{"formula": "B1 ZnO", "case": "+1% isotropic strain within the (111) plane", "xc": "SevenNet-l3i5 (machine-learned potential)", "energy difference ΔE with respect to the unstrained lattice [meV per atom]": 1.796, "mean in-plane stress (negative in compression) [GPa]": 2.799}
{"formula": "Cr3ZrCN3", "sg": "P3m1, no. 156", "xc": "PET-OMat-S (machine-learned potential)", "cell volume per atom [Å3/atom]": 9.3}
{"formula": "SbFeO3", "sg": "R3c, no. 161", "xc": "revTPSS", "magnetic moment per atom [μB per atom]": 0.00}
{"formula": "Ga2AlAs3", "sg": "Imm2, no. 44", "case": "-1.6% isotropic strain within the (001) plane", "xc": "GGA-PBEsol", "calculated minimum direct band gap [eV]": 0.925}
{"formula": "LiMgH2", "sg": "P4/mmm, no. 123", "xc": "vdW-DF", "minimum optical phonon frequency ω_min at the Γ point (imaginary modes negative) [cm⁻¹]": -345.9}
{"formula": "MgZnSe2", "sg": "R-3m, no. 166", "case": "at 0.5 GPa", "xc": "WC", "calculated bandgap [eV]": 0.27}
{"formula": "FeCo5Pt6", "sg": "Cmmm", "case": "+1.5% biaxial strain in the (001) plane", "xc": "GGA-PBE", "maximum first-shell Pt–neighbour separation r_max [Å]": 2.753, "εzz (z normal to the (001) plane) [%]": -0.853}
{"formula": "CaAu2ZrS4", "sg": "Pc, no. 7", "xc": "SevenNet-l3i5 (machine-learned potential)", "formation energy [eV/atom]": -1.00}
{"formula": "zinc-blende ZnSe", "sg": "F-43m, no. 216", "xc": "GGA-PBEsol", "calculated bandgap [eV]": 1.03, "experiment": "band gap 2.71 eV (direct)"}
{"formula": "beta-Sn3N4", "xc": "revPBE+D3(BJ)", "C11 [GPa]": 95.36, "C12 [GPa]": 138.8, "C13 [GPa]": 63.02, "C33 [GPa]": 234.3, "C44 [GPa]": 36.06}
{"formula": "WMoS3Se", "case": "sheet, -1.6% uniaxial strain in its plane, at right angles to a shortest lattice vector", "xc": "PBE0@PBE", "remark": "doubtful", "CBM depth below vacuum [eV]": 3.47}
{"formula": "AlGe2TaO6", "sg": "P4/mmm, no. 123", "case": "at 20 GPa", "xc": "GGA-PBEsol", "cell volume per atom [Å3/atom]": 10.5}
{"formula": "GeSiCSn", "sg": "Pmm2, no. 25", "xc": "r²SCAN", "average DOS within approximately ±0.2 eV of the Fermi level [states/eV per atom]": 0.242, "average electron speed at the Fermi level [10⁵ m/s]": 8.864}
{"formula": "Ga3Al3P5As", "sg": "Pmm2, no. 25", "xc": "GFN1-xTB (tight binding)", "minimum optical phonon frequency ω_min at the Γ point (imaginary modes negative) [cm⁻¹]": 59.57}
{"formula": "Sr2HfRuO6", "sg": "I4/m, no. 87", "xc": "SevenNet-l3i5 (machine-learned potential)", "minimum optical phonon frequency ω_min at the Γ point (imaginary modes negative) [cm⁻¹]": -45.99}
{"formula": "Ta2Nb2TiC5", "sg": "Cm, no. 8", "xc": "r²SCAN", "average DOS within approximately ±0.2 eV of the Fermi level [states/eV per atom]": 0.289}